First-principles data

perturbation theory (r2SCAN) predicts that Cd4Te3S (Pmm2) has an electronic permittivity, as AMSET was given it of 7.1.
perturbation theory (r2SCAN) gives Ba2ZnN2 (I4/mmm) an electronic permittivity, as AMSET was given it of 6.4.
perturbation theory (r2SCAN) predicts that AlTe (P6_3/mmc, No. 194) (temperature: 600, bands: hse06, carriers: holes, doping: 19) has an electronic permittivity, as AMSET was given it of 7.1.
perturbation theory (r2SCAN) predicts that MgAg2GeS4 (I-42m, No. 121) (temperature: 900, bands: hse06, carriers: holes, doping: 19) has an electronic permittivity, as AMSET was given it of 5.8.